Relaxed structures from a DFT study of Co(CO)3(NO) adsorbed on bare monoclinic ZrO2(-111)

They can include metastable forms and reference structures, such as a clean host or a free molecule. Learned potentials proposed many of the starting structures, and made any amorphous part.

A slab (C3CoNO76Zr36), relaxed in r2SCAN+rVV10 with the first 36 atoms held:
117
Lattice="11.9703 0 0 -4.9808 11.1149 0 0 0 30" pbc="T T F"
O 8.003 3.232 5
O 2.352 6.937 5
O -3.298 10.642 5
O 10.682 0.442 5.446
O 5.032 4.147 5.446
O -0.619 7.852 5.446
O 4.436 0.532 5.537
O -1.214 4.237 5.537
O 5.106 7.942 5.537
O 8.232 0.659 5.926
Zr 9.528 2.347 5.899
O 2.582 4.364 5.926
Zr 3.877 6.052 5.899
O -3.069 8.069 5.926
Zr -1.773 9.757 5.899
O 1.8 2.027 6.142
O 8.12 5.732 6.142
O 2.47 9.437 6.142
Zr 3.832 2.599 6.155
Zr -1.819 6.304 6.155
Zr 4.501 10.009 6.155
Zr 6.307 0.128 6.431
Zr 0.589 0.353 6.428
Zr 0.657 3.833 6.431
Zr 6.909 4.058 6.428
Zr 6.976 7.538 6.431
Zr 1.258 7.763 6.428
O 5.876 2.143 6.948
O 0.226 5.848 6.948
O 6.546 9.553 6.948
O -0.562 2.257 7.149
O 5.758 5.962 7.149
O 0.108 9.667 7.149
O 8.593 3.098 7.498
O 2.943 6.803 7.498
O -2.708 10.508 7.498
O 3.778 2.966 8.13
O -1.875 6.66 8.138
O 4.44 10.359 8.14
O 6.697 0.214 8.508
O 1.042 3.923 8.51
O 7.362 7.621 8.52
O 0.241 0.301 8.735
O 6.562 4.017 8.744
O 0.912 7.715 8.734
Zr -0.113 5.769 9.048
Zr 6.211 9.486 9.047
Zr 5.551 2.072 9.056
O 4.253 0.471 9.187
O -1.399 4.173 9.204
O 4.924 7.881 9.231
Zr -0.271 2.293 9.29
Zr 6.034 6.008 9.334
Zr 0.398 9.707 9.285
Zr 8.614 3.57 9.499
Zr 2.962 7.32 9.509
Zr -2.678 11.022 9.514
O 9.746 1.718 9.589
O 4.089 5.438 9.621
O -1.555 9.13 9.6
Zr 2.801 3.827 9.748
Zr -2.841 7.553 9.748
Zr 8.439 0.14 9.771
O 1.785 1.886 10.055
O 8.124 5.577 10.068
O 2.446 9.307 10.07
O 7.303 1.983 10.294
O 1.651 5.697 10.294
O -3.998 9.389 10.296
O 4.533 2.924 10.646
O -1.084 6.645 10.668
O 5.236 10.363 10.663
O -0.229 2.811 11.305
O 0.411 10.23 11.302
O 6.112 6.501 11.376
O 8.927 3.64 11.659
O 3.263 7.378 11.67
O -2.384 11.043 11.65
O 2.445 3.744 11.843
O 8.098 0.079 11.864
O -3.188 7.439 11.85
Zr 7.858 5.45 12.225
Zr 1.457 1.829 12.37
Zr 2.029 5.76 12.361
Zr 2.077 9.283 12.37
Zr -3.607 9.458 12.375
Zr 7.697 2.074 12.465
O 6.519 3.915 12.453
Zr 4.511 3.32 12.629
O 0.892 7.584 12.623
Zr 5.205 10.736 12.637
O 0.251 0.137 12.658
Zr -1.129 7.009 12.652
O 5.753 1.553 12.846
Zr -1.149 3.527 12.925
O 0.127 5.245 12.916
Zr 5.02 7.361 12.908
O 6.446 8.89 12.902
Zr -0.522 10.995 12.903
O 3.929 5.351 13.143
O 9.697 1.612 13.158
O -2.332 5.443 13.332
O -1.745 9.055 13.26
O 3.971 9.204 13.316
O 3.314 1.75 13.351
O 0.376 2.65 13.805
O 0.993 10.092 13.802
O 6.785 6.216 13.938
O 7.781 2.717 14.655
C 5.965 6.036 14.961
O 5.096 6.961 15.052
N 6.995 3.367 15.314
Co 5.992 4.445 15.979
O 3.091 4.212 16.11
C 4.233 4.293 16.09
C 6.292 5.266 17.521
O 6.521 5.813 18.496

A slab (C3CoNO76Zr36), relaxed in r2SCAN+rVV10 with the first 36 atoms held:
117
Lattice="11.9703 0 0 -4.9808 11.1149 0 0 0 30" pbc="T T F"
O 8.003 3.232 5
O 2.352 6.937 5
O -3.298 10.642 5
O 10.682 0.442 5.446
O 5.032 4.147 5.446
O -0.619 7.852 5.446
O 4.436 0.532 5.537
O -1.214 4.237 5.537
O 5.106 7.942 5.537
O 8.232 0.659 5.926
Zr 9.528 2.347 5.899
O 2.582 4.364 5.926
Zr 3.877 6.052 5.899
O -3.069 8.069 5.926
Zr -1.773 9.757 5.899
O 1.8 2.027 6.142
O 8.12 5.732 6.142
O 2.47 9.437 6.142
Zr 3.832 2.599 6.155
Zr -1.819 6.304 6.155
Zr 4.501 10.009 6.155
Zr 6.307 0.128 6.431
Zr 0.589 0.353 6.428
Zr 0.657 3.833 6.431
Zr 6.909 4.058 6.428
Zr 6.976 7.538 6.431
Zr 1.258 7.763 6.428
O 5.876 2.143 6.948
O 0.226 5.848 6.948
O 6.546 9.553 6.948
O -0.562 2.257 7.149
O 5.758 5.962 7.149
O 0.108 9.667 7.149
O 8.593 3.098 7.498
O 2.943 6.803 7.498
O -2.708 10.508 7.498
O 3.773 2.953 8.136
O -1.887 6.637 8.136
O 4.443 10.36 8.142
O 6.698 0.207 8.515
O 1.034 3.909 8.52
O 7.36 7.629 8.507
O 0.244 0.31 8.735
O 6.562 4.005 8.735
O 0.916 7.714 8.737
Zr 6.206 9.474 9.049
Zr 5.537 2.068 9.052
Zr -0.106 5.782 9.074
O 4.26 0.47 9.208
O 4.914 7.888 9.215
Zr -0.29 2.293 9.317
O -1.39 4.17 9.284
Zr 6.052 6.005 9.28
Zr 0.398 9.696 9.291
Zr 8.605 3.596 9.506
Zr 2.957 7.292 9.54
Zr -2.678 10.999 9.478
O 9.721 1.719 9.572
O 4.105 5.428 9.594
O -1.568 9.147 9.562
Zr 2.806 3.865 9.748
Zr 8.448 0.118 9.766
Zr -2.841 7.54 9.762
O 1.793 1.886 10.065
O 8.099 5.589 10.072
O 2.457 9.286 10.089
O 7.292 1.971 10.311
O 1.656 5.677 10.302
O -4.002 9.399 10.295
O -1.083 6.731 10.634
O 4.564 2.94 10.663
O 5.26 10.386 10.674
O 6.079 6.561 11.283
O 0.408 10.162 11.323
O -0.278 2.618 11.395
O 8.912 3.607 11.65
O -2.398 11.067 11.616
O 3.217 7.308 11.697
O 2.456 3.72 11.831
O 8.109 0.034 11.867
O -3.182 7.483 11.864
Zr 1.552 1.752 12.221
Zr 7.669 2.028 12.398
Zr 7.707 5.565 12.356
Zr 2.103 9.195 12.38
Zr -3.618 9.49 12.381
O -0.038 5.148 12.544
Zr 2.008 5.694 12.496
Zr 4.522 3.308 12.647
O 6.548 3.861 12.586
Zr -1.159 7.002 12.675
O 0.891 7.507 12.718
Zr 5.198 10.714 12.655
O 0.278 0.211 12.788
O 5.777 1.527 12.932
Zr -1.346 3.594 12.852
Zr 5.114 7.26 12.887
O 6.436 8.967 12.864
Zr -0.498 10.926 12.935
O 9.597 1.639 13.246
O 4.037 5.332 13.154
O 3.314 1.718 13.333
O -2.403 5.446 13.284
O -1.757 9.13 13.257
O 3.99 9.159 13.344
O 6.647 6.385 13.79
O 1.023 10.045 13.812
O 0.56 2.811 13.904
O 1.723 4.631 14.452
C 0.725 3.89 14.646
O -0.792 6.931 15.051
O 8.576 3.27 15.482
C 9.675 3.597 15.623
N -0.743 5.906 15.656
Co -0.701 4.292 15.863
C -0.04 3.185 17.101
O 0.414 2.493 17.888

A slab (C3CoNO76Zr36), relaxed in r2SCAN+rVV10 with the first 36 atoms held:
117
Lattice="11.9703 0 0 -4.9808 11.1149 0 0 0 30" pbc="T T F"
O 8.003 3.232 5
O 2.352 6.937 5
O -3.298 10.642 5
O 10.682 0.442 5.446
O 5.032 4.147 5.446
O -0.619 7.852 5.446
O 4.436 0.532 5.537
O -1.214 4.237 5.537
O 5.106 7.942 5.537
O 8.232 0.659 5.926
Zr 9.528 2.347 5.899
O 2.582 4.364 5.926
Zr 3.877 6.052 5.899
O -3.069 8.069 5.926
Zr -1.773 9.757 5.899
O 1.8 2.027 6.142
O 8.12 5.732 6.142
O 2.47 9.437 6.142
Zr 3.832 2.599 6.155
Zr -1.819 6.304 6.155
Zr 4.501 10.009 6.155
Zr 6.307 0.128 6.431
Zr 0.589 0.353 6.428
Zr 0.657 3.833 6.431
Zr 6.909 4.058 6.428
Zr 6.976 7.538 6.431
Zr 1.258 7.763 6.428
O 5.876 2.143 6.948
O 0.226 5.848 6.948
O 6.546 9.553 6.948
O -0.562 2.257 7.149
O 5.758 5.962 7.149
O 0.108 9.667 7.149
O 8.593 3.098 7.498
O 2.943 6.803 7.498
O -2.708 10.508 7.498
O 3.773 2.953 8.136
O -1.886 6.635 8.136
O 4.441 10.361 8.142
O 6.699 0.207 8.516
O 1.033 3.909 8.519
O 7.359 7.629 8.506
O 0.244 0.313 8.734
O 6.561 4.003 8.736
O 0.917 7.713 8.736
Zr 6.203 9.476 9.047
Zr 5.539 2.068 9.054
Zr -0.102 5.778 9.069
O 4.262 0.468 9.208
O 4.913 7.886 9.215
Zr -0.292 2.293 9.32
O -1.39 4.173 9.289
Zr 6.051 6.003 9.281
Zr 0.398 9.695 9.291
Zr 8.603 3.594 9.507
Zr 2.957 7.291 9.541
Zr -2.678 11.001 9.476
O 9.72 1.72 9.573
O 4.105 5.426 9.597
O -1.569 9.147 9.557
Zr 8.445 0.12 9.772
Zr 2.806 3.863 9.75
Zr -2.847 7.545 9.752
O 1.794 1.886 10.065
O 8.101 5.589 10.068
O 2.457 9.284 10.09
O 7.293 1.971 10.319
O 1.655 5.676 10.304
O -4.003 9.405 10.288
O -1.073 6.745 10.629
O 4.558 2.932 10.662
O 5.256 10.384 10.669
O 6.08 6.562 11.284
O 0.406 10.153 11.326
O -0.272 2.621 11.397
O -2.391 11.064 11.613
O 8.913 3.61 11.656
O 3.213 7.303 11.7
O 2.459 3.72 11.836
O -3.185 7.489 11.845
O 8.098 0.029 11.87
Zr 1.556 1.75 12.219
Zr 7.68 2.03 12.416
Zr 7.708 5.565 12.356
Zr 2.107 9.194 12.385
Zr -3.615 9.488 12.376
O -0.034 5.143 12.542
Zr 2.009 5.689 12.503
Zr 4.527 3.307 12.645
O 6.541 3.864 12.552
Zr -1.15 7.008 12.642
Zr 5.202 10.708 12.65
O 0.894 7.499 12.748
O 0.285 0.205 12.78
O 5.784 1.529 12.946
Zr -1.353 3.59 12.853
Zr 5.115 7.256 12.889
O 6.443 8.958 12.865
Zr -0.494 10.926 12.935
O 9.633 1.605 13.202
O 4.034 5.328 13.165
O 3.319 1.713 13.332
O -2.391 5.481 13.26
O -1.753 9.122 13.253
O 3.992 9.151 13.345
O 6.647 6.379 13.791
O 1.024 10.044 13.815
O 0.577 2.81 13.901
O 1.701 4.644 14.491
C 0.723 3.875 14.666
O 8.546 3.394 15.042
O -0.763 6.934 15.189
N 9.667 3.541 15.413
C -0.781 5.844 15.587
Co -0.811 4.13 15.79
C 0.118 3.689 17.248
O 0.725 3.433 18.18

A slab (C3CoNO76Zr36), relaxed in r2SCAN+rVV10 with the first 36 atoms held:
117
Lattice="11.9703 0 0 -4.9808 11.1149 0 0 0 30" pbc="T T F"
O 8.003 3.232 5
O 2.352 6.937 5
O -3.298 10.642 5
O 10.682 0.442 5.446
O 5.032 4.147 5.446
O -0.619 7.852 5.446
O 4.436 0.532 5.537
O -1.214 4.237 5.537
O 5.106 7.942 5.537
O 8.232 0.659 5.926
Zr 9.528 2.347 5.899
O 2.582 4.364 5.926
Zr 3.877 6.052 5.899
O -3.069 8.069 5.926
Zr -1.773 9.757 5.899
O 1.8 2.027 6.142
O 8.12 5.732 6.142
O 2.47 9.437 6.142
Zr 3.832 2.599 6.155
Zr -1.819 6.304 6.155
Zr 4.501 10.009 6.155
Zr 6.307 0.128 6.431
Zr 0.589 0.353 6.428
Zr 0.657 3.833 6.431
Zr 6.909 4.058 6.428
Zr 6.976 7.538 6.431
Zr 1.258 7.763 6.428
O 5.876 2.143 6.948
O 0.226 5.848 6.948
O 6.546 9.553 6.948
O -0.562 2.257 7.149
O 5.758 5.962 7.149
O 0.108 9.667 7.149
O 8.593 3.098 7.498
O 2.943 6.803 7.498
O -2.708 10.508 7.498
O 3.777 2.943 8.133
O -1.882 6.641 8.137
O 4.441 10.365 8.143
O 6.7 0.216 8.519
O 1.038 3.916 8.516
O 7.36 7.625 8.511
O 0.243 0.308 8.744
O 6.561 4.003 8.733
O 0.911 7.72 8.738
Zr 5.55 2.064 9.047
Zr -0.107 5.778 9.048
Zr 6.201 9.489 9.062
O 4.26 0.466 9.215
O -1.393 4.175 9.245
O 4.92 7.886 9.21
Zr -0.291 2.299 9.328
Zr 6.047 5.998 9.282
Zr 0.397 9.71 9.32
Zr 8.614 3.603 9.516
Zr 2.963 7.321 9.516
Zr -2.672 10.983 9.485
O 9.732 1.728 9.595
O 4.089 5.432 9.579
O -1.565 9.123 9.574
Zr 2.814 3.857 9.729
Zr 8.463 0.117 9.78
Zr -2.857 7.53 9.753
O 1.805 1.874 10.049
O 8.094 5.588 10.062
O 2.445 9.304 10.083
O 7.304 1.979 10.311
O 1.644 5.69 10.283
O -3.997 9.388 10.292
O 4.58 2.959 10.648
O -1.082 6.666 10.66
O 5.242 10.368 10.682
O 6.046 6.486 11.302
O -0.248 2.721 11.38
O 0.38 10.168 11.357
O 3.232 7.319 11.645
O -2.384 11.04 11.641
O 8.921 3.655 11.678
O 2.459 3.749 11.809
O -3.211 7.45 11.838
O 8.104 0.032 11.881
Zr 1.552 1.736 12.189
Zr 7.682 2.045 12.386
Zr 7.726 5.557 12.372
Zr 2.021 5.745 12.368
Zr 2.084 9.23 12.383
Zr -3.624 9.462 12.373
Zr 4.526 3.316 12.627
O 6.55 3.864 12.633
Zr -1.147 7.01 12.643
O 0.258 0.186 12.672
O 0.89 7.541 12.701
Zr 5.172 10.7 12.717
O 0.085 5.189 12.843
O 6.431 8.929 12.835
O 5.775 1.529 12.93
Zr -1.291 3.612 12.946
Zr 5.111 7.257 12.899
Zr -0.515 10.947 13.029
O 9.581 1.657 13.209
O -1.739 9.017 13.219
O 3.329 1.774 13.254
O 3.892 5.347 13.256
O -2.358 5.471 13.344
O 3.97 9.113 13.325
O 0.634 2.73 13.823
O 6.637 6.369 13.798
O 1.037 10.062 13.84
C 0.069 2.518 15.005
O -1 3.187 15.131
O 5.585 10.701 15.136
O -1.698 11.071 15.272
C 11.463 0.148 15.632
N 2.303 0.533 15.64
Co 0.839 1.124 16.055
C 0.494 1.875 17.637
O 0.265 2.354 18.647
